Within transition-state theory on RPBE//r2SCAN+rVV10, the etch step Cl2(g) → Cl (on a further Si and a further Si) + Cl (on a further Si), with the surface's Si-Si parted (the first reaction of Cl2 near the Si-Si back bond of (*Si)SiCl3; once the site has reacted with 2 HCl) on Si(100)(2×1)-H, one H atop each dimer atom (lateral cell area of 1.18 nm²) (remark: r2SCAN+rVV10 missed its lab check on barriers; a lower path may exist; another bond may react more easily) is found to have a log10 of the rate of crossing the barrier in s⁻¹ (from the gas at 1 Torr, per free site, 25 °C) of -14.3, a log10 of the rate of crossing the barrier in s⁻¹ (from the gas at 1 Torr, per free site, 250 °C) of -7.1 and a log10 of the rate of crossing the barrier in s⁻¹ (from the gas at 1 Torr, per free site, 600 °C) of -3.1. The etch step (*O)SiF3 + COF2(g) → *OCOF + SiF4(g) (COF2 breaking the last Si-O back bond; once the site has reacted with 1 HF) on amorphous SiO2 with 4.1 F per nm² (at the Si that starts bonded to F at 1.56, F at 1.57, F at 1.57 and O at 1.61 Å, whose 1.61 Å bond breaks, 1.45 nm² cell) was studied in transition-state theory on r2SCAN+rVV10 (remark: this method missed its lab check on barriers; one patch of a glass that a learned potential made; one site of one small amorphous model; the surface is metastable, as it has a lower form), where its log10 of the rate of crossing the barrier in s⁻¹ (from the gas at 1 Torr, per free site, 25 °C) equals -16.3, its log10 of the rate of crossing the barrier in s⁻¹ (from the gas at 1 Torr, per free site, 250 °C) equals -9.3, its log10 of the rate of crossing the barrier in s⁻¹ (from the gas at 1 Torr, per free site, 600 °C) equals -5.4, its log10 of the rate constant of crossing the barrier in s⁻¹ (from the adsorbed state, 25 °C) equals -10.0, its log10 of the rate constant of crossing the barrier in s⁻¹ (from the adsorbed state, 250 °C) equals -1.4 and its log10 of the rate constant of crossing the barrier in s⁻¹ (from the adsorbed state, 600 °C) equals 3.2. The reaction SnCl2(g) + H* → SnHCl2* (insertion in a surface bond) at a surface Ge atom next to Ge on H-saturated Si(001)-(2×1) surface (periodic cell with a 2.36 nm² cross section) was studied in transition-state theory on rev-vdW-DF2//r2SCAN+rVV10 (remark: not checked against measurements), where its log10 of the rate of crossing the barrier in s⁻¹ (from the gas at 1 Torr, per free site, 400 °C) equals -4.5, its log10 of the rate of crossing the barrier in s⁻¹ (from the gas at 1 Torr, per free site, 600 °C) equals -3.0, its log10 of the rate of crossing the barrier in s⁻¹ (from the gas at 1 Torr, per free site, 800 °C) equals -2.1, its log10 of the rate of crossing the barrier in s⁻¹ (from the gas at 1 Torr, per free site, 1000 °C) equals -1.4, its log10 of the rate constant of crossing the barrier in s⁻¹ (from the adsorbed state, 400 °C) equals 2.9 and its log10 of the rate constant of crossing the barrier in s⁻¹ (from the adsorbed state, 600 °C) equals 5.2.